{"compound": "freestanding Hf0.5Zr0.5O2 membrane with (100) faces and 6 cation layers, derived from the polar oIII polymorph (Pca2_1)", "system": "polar along c, Hf and Zr ordered in alternate layers, after adsorption of 1 NH3 on each face of the 26 Å² cell", "method": "r²SCAN+rVV10", "remark": "not checked against measurements; the bare film is only metastable", "average adsorption energy E_ads per NH3 molecule, referenced to the clean slab (negative if favourable) [eV]": -1.356}
{"compound": "gallium phosphide", "system": "Sn incorporated on the P sublattice, charge 0, spin 1/2, about C1 symmetry, nucleus: Ga with 3 P at 2.33 to 2.34 Å and 1 Sn at 2.66 Å, 2.66 Å from the atom with the most spin", "method": "PBEsol on HSE06 geometries", "N↑ − N↓ in the atom's Voronoi cell [electrons]": 0.141}
{"compound": "bare InP(110)", "system": "etch step (*Br)(*P)InBr2 → the surface without it + InBr3(g) (InBr3 leaving; once the site has reacted with 3 Br2), 1.47 nm² cell", "method": "rev-vdW-DF2//r²SCAN+rVV10", "remark": "not checked against measurements", "energy of reaction with the products at infinite separation [eV]": 1.31, "product desorption energy [eV]": 1.70}
{"compound": "amorphous indium gallium oxide with an atomic In:Ga ratio of 1:5", "system": "Ga atom (bonded to 5 O at 1.87 to 2.08 Å), quenched structure 5, no defects", "method": "HSE06 on r²SCAN geometries", "remark": "such values missed their lab check; a learned potential made the glass; the sign means little, as η is near 1", "gallium-71 quadrupolar coupling C_Q [MHz]": 5.3}